First-principles data

Q: What does DFT (PBEsol) give for VTiSi4 [C2/m, no. 12]?
A: The average distance from V to its 10 nearest neighbors is 2.594 angstrom.

Q: What does DFT (r2SCAN) give for Ti2VMoSi8 [C222, no. 21]?
A: The average distance from V to its 10 nearest neighbors is 2.616 angstrom.